formula; case; theory; remark; ¹⁷O quadrupolar coupling constant C_Q [MHz]; electric field gradient asymmetry parameter
amorphous InGaZnO4; "O atom (bonded to 2 In and 2 Ga; 3.39 Å from the defect) at interstitial H (charge +1; as a hydroxyl; nearest metals Zn at 2.5 Å, Ga at 2.5 Å, In at 2.6 Å, Zn at 2.6 Å and In at 2.9 Å)"; DFT (r2SCAN); "such values missed their lab check; a learned potential made the glass; includes a lasting rearrangement of the glass"; 1.49; 0.10